transition-state theory on rev-vdW-DF2//r2SCAN+rVV10 gives the reaction OH* + EtSH → SEt* + H2O (surface group's replacement) on amorphous SiO2 with a surface OH concentration of 4.1 per nm² (in-plane supercell area 1.45 nm²) (remark: not checked against measurements; one patch of a glass that a learned potential made) a log10 of the reaction rate per free site in s⁻¹ from the gas at 1 Torr and 100 °C of -13.5, a log10 of the reaction rate per free site in s⁻¹ from the gas at 1 Torr and 200 °C of -10.6, a log10 of the reaction rate per free site in s⁻¹ from the gas at 1 Torr and 300 °C of -8.7, a log10 of the reaction rate per free site in s⁻¹ from the gas at 1 Torr and 400 °C of -7.3, a common logarithm of the rate constant in s⁻¹ for the adsorbed reactant to cross the barrier at 100 °C of -11.2 and a common logarithm of the rate constant in s⁻¹ for the adsorbed reactant to cross the barrier at 200 °C of -6.4.
HSE06 on r2SCAN geometries gives the a-type threading dislocation in hexagonal Ga1 N1 [P6_3mc, No. 186] (Burgers vector 1/3⟨11-20⟩, line along [0001], glide plane (1-100), core structure: 8 ring, dipole array with cores 18 Å apart) (remark: the same calculation in r2SCAN missed its lab check) an excess core energy per unit length over the most stable r2SCAN core structure of 0.137 eV/Å.
rev-vdW-DF2 predicts that cyclic C(CHC)CCCHCHCH adsorbed on the Mo(321) surface (remark: this method missed its lab check) has a formation energy relative to CH4(g) and H2(g) of 6.14 eV.
PBE0-D3(BJ)//ωB97X-D3(BJ) predicts that the InCl2I···AlClI2 product complex formed by gas-phase ligand exchange between InCl3 and AlI3 (spin singlet) (remark: not checked against measurements) has an enthalpy relative to the separated reactants at 298 K of -173.6 kJ mol⁻¹.
harmonic transition-state theory on r2SCAN+rVV10//rev-vdW-DF2 gives the reaction C6H6* → cyclo[CCHCHCHCHCH]* + H* on Si-terminated C54-TiSi2(111) precovered with 18.4 Si per nm² (slab cell with a surface area of 1.36 nm²) (remark: the same calculation in rev-vdW-DF2 missed its lab check on clean surfaces' barriers; the surface itself rearranges; the layer rearranges into a lower form than its reference; the layer is metastable; only an estimate, as no saddle converged) a log10 of the reactive sticking probability at 300 °C of -1.0.
rev-vdW-DF2//r2SCAN+rVV10 gives the reaction PH3 → PH2* + H* on bare Si(100), with buckled dimers (p(2×2)) (1.18 nm² cell) (remark: not checked against measurements) a reaction energy with the products still adsorbed, referenced to the separated reactants of -1.84 eV.
transition-state theory on optB88-vdW//r2SCAN+rVV10 (no better than guessing on published processes) predicts that the initial uptake of MoCl5 after the inhibitor butanal (100 Pa; a layer with a one-molecule gap in each cell wherever it stays) on bare TiN(100) versus amorphous SiO2 with 4.1 OH per nm² (precursor at 10 Pa) (remark: r2SCAN+rVV10 missed its lab check on sticking probabilities; first steps on ideal surfaces, not a film's selectivity; one patch of a glass that a learned potential made; the slab has a lower form; this approach missed its lab check on selectivity; uptake on SiO2 may be too low; uptake on TiN(100) may be too high) has a log₁₀ of the uptake selectivity ratio, TiN(100) over SiO2, at 250 °C of 0.0, a log₁₀ of the uptake selectivity ratio, TiN(100) over SiO2, at 400 °C of 0.4 and a log₁₀ of the uptake selectivity ratio, TiN(100) over SiO2, at 550 °C of 0.2.
r²SCAN predicts that V_O with added S near the a-Al2O3/a-InGaZnO4 interface (2.4 Å into the a-InGaZnO4 from interface 1) (remark: one site in one model; the glass itself may hold the carrier; includes a wider rearrangement of the stack; the same calculation in HSE06 missed its lab check) has an E_t − E_v (+2/0), a-InGaZnO4 of 0.88 eV.
r²SCAN predicts that the 8 O atoms (those within 4 Å of the defect) at an O vacancy (charge +2; the missing O was bonded to 2 In and 1 Ga; nearest metals In at 1.9 Å, In at 2.5 Å, Ga at 2.7 Å, Ga at 3.4 Å and In at 3.8 Å) in amorphous InGaZnO4 with a low mass density of 4.75 g cm⁻³ (remark: not checked against measurements; a learned potential made the glass; without the cell's charged background, about 0.2 eV higher per unit of positive charge) has an average initial-state O 1s BE shift vs. the same atoms in the defect-free cell of 0.23 eV.
HSE06 gives the vacancy-silicon pair (V_O–Si_Al) in α-Al2O3 (charge -2, spin 1/2, about C1 symmetry, nucleus: Si with 1 O at 1.90 Å, part of the defect and with the most spin) a N↑ − N↓ in the atom's Voronoi cell of 0.585 electrons, an integrated s spin density inside the atomic PAW sphere of 0.086 electrons and a PAW-sphere p spin population of the atom of 0.225 electrons.
HSE06 gives cubic P3 Pd1 [Im-3, No. 204] (geometry optimized at the r²SCAN level) a ρ₀ × λ, isotropic constant electron mean free path of 25.8 ×10⁻¹⁶ Ω m².
optB88-vdW//rev-vdW-DF2 gives the reaction Al(N(CH3)2)(Cp)* → Al(N(CH3)2)* + (Cp)* on Al-terminated γ-TiAl(110) (remark: the same calculation in rev-vdW-DF2 missed its lab check) a reaction barrier measured from the adsorbed reactant of 0.82 eV.
PBE0-D3(BJ) predicts that the gas-phase reaction InF2Cl → InF2 + Cl has an In-L bond length in the reactant (L = leaving ligand, bound through Cl) of 2.278 angstrom, a total Wiberg-Mayer bond order to the leaving ligand of 0.98, a relaxed stretching force constant of the bond being broken of 244 N/m, a Σq_Bader over the atoms of the leaving ligand, reactant state of -0.52 e and an electronic dissociation energy to unrelaxed fragments of 353 kJ mol⁻¹.
G0W0@r2SCAN + r2SCAN relaxation energies gives a germanium atom occupying a calcium lattice site in fluorite CaF2 (remark: an unsure finite-size correction; a charge may not be stable; the host's gap may be too narrow; not converged with the cell's size; not checked against measurements) a (−3/−2) charge transition level above the VBM of 9.80 eV.
binary-encounter-Bethe (BEB) theory on Hartree-Fock orbitals with an ωB97M-V threshold gives gaseous Ir(CO)2 (name: dicarbonyliridium) (remark: not checked against measurements; Hartree-Fock's electronic state may differ from DFT's) a maximum total electron ionization cross section σ_max of 11.1 Å² and an electron energy E_max at peak ionization cross section of 84 eV.
HSE06 (relaxed in HSE06) predicts that V_O in amorphous In-Ga-Zn-O (In:Ga:Zn = 3:2:1 at. ratio) (sample #2 (174 atoms), Fermi level at the CBM, relative to ½O2) (remark: a learned potential made the glass; not checked against measurements) has a formation energy at the most stable site in charge state 0 of 1.52 eV.